Calculated properties

| formula | space group | system | method | remark | result |
|---|---|---|---|---|---|
| c-BAs | - | substitutional yttrium impurity at the boron site, charge +2, Y relaxed off the site | r2SCAN + T-matrix | not checked against measurements; rough, as its electronic state depends on the k-points; sensitive to a small gap between the defect's levels | lowest resonant phonon-scattering frequency, sharp or broad, from the scattering phase shifts 2.0 THz |
| Zr in place of one Ru atom in the top plane of the Ru(10-11) surface | - | - | rev-vdW-DF2 | - | Zr height above the topmost atoms of the clean surface 0.40 Å; shift of Zr from its lattice site 0.44 Å; nearest Zr–Ru separation 2.65 Å; partial charge on Zr from Bader analysis 1.33 e; greatest distance moved by a host atom 0.08 Å |
| nitrided GeO<sub>2</sub> film on the Ge(001) substrate | - | Ge atom (bonded to 3 Ge at 2.47 to 2.59 Å; 0.0 Å from the defect's centre; 0.9 Å into the Ge from the interface) at a Ge dangling bond (backed by three Ge) (charge 0; spin moment 1 μB; 0.9 Å into the Ge from the interface) in a stack | HSE06 | one small model of the interface | ground-state intrinsic atomic orbital (IAO) charge on the germanium atom 0.06 e |
| aqueous-phase Si–N bond scission by H<sub>3</sub>PO<sub>4</sub> + H<sub>3</sub>O⁺ in the SiCN model cluster Si(CH<sub>3</sub>)<sub>2</sub>(NH<sub>2</sub>)-NHSiH<sub>3</sub> | - | 3 further explicit waters, etchant at 1 mol/L, its parts already together, associative path | B3LYP-D4/C-PCM | this method missed its lab check; the vibrations don't confirm a saddle; ωB97M-V's Si-N barriers are far below those from measured etch rates | free energy difference at 25 °C between the two points that fix the ωB97M-V barrier (upper minus lower) 33.7 kJ mol⁻¹ |
| bare Ni(111) | - | ordered monolayer of the thiol C6H6S (R-SH → RS* + ½ H2, R = phenyl), 3.85 molecules per nm², 2 per cell | r2SCAN+rVV10 on rev-vdW-DF2 geometries | this kind of calculation missed its lab check; such changes were mostly too negative; a ring has leant over, and binds through its carbons | overlayer-induced change in work function ΔW -1.58 eV |
| MoSi<sub>2</sub> | I4/mmm | V_Mo–S complex, S next to 5 Si | r2SCAN | rough, from a coarse k-mesh | trace of the relaxation volume tensor 7.3 Å³ |
| HfZrO4 | Pc | Sr on Hf's site next to W on Hf's site, polar orthorhombic phase, Hf and Zr in alternate (001) planes, charge -2, spin 1, about C1 symmetry, nucleus: Zr with 7 O at 2.04 to 2.25 Å, 3.43 Å from the atom with the most spin | HSE06 | not checked against measurements | ⁹¹Zr quadrupole coupling constant C<sub>Q</sub> 18.7 MHz; nuclear quadrupole coupling asymmetry η 0.72 |
| the aqueous conversion of [Pd(C2H7NO)2]²⁺ (square planar, singlet, ligand bound by 2 alcohol OH and 2 amine N, protonated at coordinated alcohol O ×2) to [Pd(C2H7NO)2(H2O)2]²⁺ (square planar, singlet, ligand bound by 2 amine N, protonated at alcohol O ×2) | - | balanced by liquid water; ligand, in any protonation state: ethanolamine | ωB97M-V/SMD//B3LYP-D4 with no outer waters | not checked against measurements | standard Gibbs energy change at 25 °C 20.8 kJ mol⁻¹ |
| pristine Mo(110) | - | ordered monolayer of the carboxylic acid C12H25NO2 (R-COOH → RCOO* + ½ H2, R = 11-aminoundecyl), 4.09 molecules per nm², 2 per cell | optB88-vdW on rev-vdW-DF2 geometries | this kind of calculation missed its lab check; such changes were mostly too negative; noisy by about 0.05 eV; a carboxylate has bent over, and binds through its carbon too | overlayer-induced change in work function ΔW -1.72 eV |
| a-InZnO (In:Zn = 1:2) | - | In atom (bonded to 6 O; 3.65 Å from the defect) at interstitial H (charge -1; as a hydroxyl; nearest metals Zn at 2.3 Å, Zn at 2.5 Å, In at 2.6 Å, In at 2.6 Å and In at 2.8 Å) | HSE06 on r2SCAN geometries | such values missed their lab check, which had only other elements; a learned potential made the glass; it may ionize in a larger cell; metals trap two of the electrons, and in HSE06 such forms are almost never as stable as charge +1; includes a lasting rearrangement of the glass | ¹¹⁵In C_Q 108 MHz |
| bare Ir(111) | - | band of the rock of CH3 bonded to N (the 3rd highest in wavenumber of 3 such; 5 modes per cell) at the reacting site after the step Ti(NMe2)4 → Ti(NMe2)3* + NMe2*, 1.0 nm² cell | rev-vdW-DF2 | not checked against measurements; the product may have lower forms | out-of-plane IR intensity per cell 1.1 km/mol |
| Li interstitial in a-Ni<sub>50</sub>Ta<sub>50</sub> | - | relaxed from the largest voids, mean over sites | r2SCAN | a learned potential made the glass | Q<sub>B</sub>(Li) at the TS of the lowest-E<sub>a</sub> hop 0.79 e; atoms-in-molecules (AIM) volume of Li at the saddle of the easiest diffusion jump 2.6 Å³; magnetic moment of Li at the saddle point of the lowest-barrier hop 0 μB; minimum Li–neighbour separation at the saddle point of the most facile hop 2.04 Å |